{"formula": "ordered Mg₀.₅Zn₀.₅SiSb₂", "sg": "I-4", "xc": "HSE06", "V/N [Å³ per atom]": 28.9}
{"formula": "LaLu3S4TeSe", "sg": "P1", "xc": "PET-OMAD-S (machine-learned potential)", "V/N [Å³ per atom]": 28.1}
{"formula": "ScGa5N6", "sg": "P3m1", "xc": "PBEsol", "V/N [Å³ per atom]": 11.8}
{"formula": "AlIn3O4F4", "sg": "P3m1", "xc": "PBEsol", "V/N [Å³ per atom]": 14.3}
{"formula": "CsKLi₂ZrS₄", "sg": "P2", "xc": "PET-OMAD-S (machine-learned potential)", "V/N [Å³ per atom]": 26.8}
{"formula": "Ru₅Ag₃", "sg": "Amm2", "xc": "PBEsol", "V/N [Å³ per atom]": 14.8}
{"formula": "Mg2CuAl", "sg": "Amm2", "xc": "r2SCAN", "V/N [Å³ per atom]": 17.5}
{"formula": "Ba₂HgO₂Br₂", "sg": "C2/m", "xc": "PBEsol", "V/N [Å³ per atom]": 25.6}
{"formula": "CaCu", "sg": "Pm-3m", "xc": "r²SCAN+rVV10", "V/N [Å³ per atom]": 21.7}
{"formula": "Ba₂PdH₄", "sg": "I4/mmm", "xc": "LDA", "V/N [Å³ per atom]": 16.3}
{"formula": "ordered Cd₀.₄Zn₀.₆Se₀.₄Te₀.₆", "sg": "R3m", "xc": "r²SCAN+D4", "V/N [Å³ per atom]": 28.3}
{"formula": "RhCu₃", "sg": "I4/mmm", "xc": "r2SCAN", "V/N [Å³ per atom]": 12.1}
{"formula": "MgCd₆O₇", "sg": "Imm2", "xc": "PBEsol", "V/N [Å³ per atom]": 15.4}
{"formula": "Co2Si3Ge", "sg": "Pn-3m", "xc": "r2SCAN", "V/N [Å³ per atom]": 13.0}
{"formula": "Pt8NiPd", "sg": "P4/m", "xc": "PBEsol", "V/N [Å³ per atom]": 14.6}
{"formula": "Cs₂AuCl", "sg": "Cmcm", "xc": "PBEsol", "V/N [Å³ per atom]": 40.0}